HSE06 ΔSCF on r2SCAN+rVV10 geometries gives a Hf atom (bonded to 3 N and 5 C, and to O of the surface) of intact adsorbed HfCp(NMe2)3 on amorphous SiO2 with 4.1 F per nm² (coverage 0.69 per nm²) (remark: its lab check passed, but had no case like this; one small patch, and a learned potential made the glass; the surface is metastable, as it has a lower form; its calibration, in a metal, may not carry over; less sure for a transition metal in a compound) a binding energy E_b of the hafnium 4f7/2 level with respect to the vacuum level of the surface without adsorbates (calibrated to one measured line) of 21.61 eV. r2SCAN ΔSCF on r2SCAN+rVV10 geometries predicts that a Hf atom (bonded to 4 Cl, and to 5 Cu of the surface) of intact adsorbed HfCl4 on clean Cu(100) (surface coverage 0.99 nm⁻²) (remark: its lab check passed, but had no case like this; its calibration, in a metal, may not carry over; less sure for a transition metal in a compound) has a BE(Hf 4f7/2) relative to the Fermi edge with single-line experimental calibration of 15.95 eV. r2SCAN ΔSCF on r2SCAN+rVV10 geometries predicts that a surface Hf atom (bonded to 4 O and 2 F, and to O of the adsorbate; 1.0 Å below the adsorbate-free surface's top heavy atom) beside intact adsorbed RuO4 on (001) facet of monoclinic-phase HfO2, fluorinated to 7.6 bridging F per nm² (surface coverage 0.95 nm⁻²) (remark: its lab check passed, but had no case like this; one of several forms of this termination; the surface is metastable, as it has a lower form; its calibration, in a metal, may not carry over; less sure for a transition metal in a compound) has a binding energy E_b of the hafnium 4f7/2 level with respect to the vacuum level of the surface without adsorbates (calibrated to one measured line) of 22.70 eV. RPBE ΔSCF on r2SCAN+rVV10 geometries predicts that a Hf atom (in C4H12HfN2; bonded to 2 N, and to N of the surface) of the adsorbed product of the step Hf(NMe2)3* → Hf(NMe2)2* + NMe2* (earlier: Hf(NMe2)4 dissociates at its bond to NMe2) on bare TiN (100) substrate (surface coverage 0.86 nm⁻²) (remark: its lab check passed, but had no case like this; the program warned about the relaxation's electronic state; its calibration, in a metal, may not carry over; the product may have lower forms; less sure for a transition metal in a compound) has a BE(Hf 4f7/2) relative to the Fermi edge with single-line experimental calibration of 14.74 eV. HSE06 ΔSCF on r2SCAN+rVV10 geometries predicts that a Hf atom (bonded to 4 Br, and to 2 O of the surface) of intact adsorbed HfBr4 on hydroxylated monoclinic ZrO2(-111), with 4.5 bridging OH per nm² (coverage 0.75 per nm²) (remark: its lab check passed, but had no case like this; its calibration, in a metal, may not carry over; a bond of the surface opens; less sure for a transition metal in a compound) has a binding energy E_b of the hafnium 4f7/2 level with respect to the vacuum level of the surface without adsorbates (calibrated to one measured line) of 21.60 eV.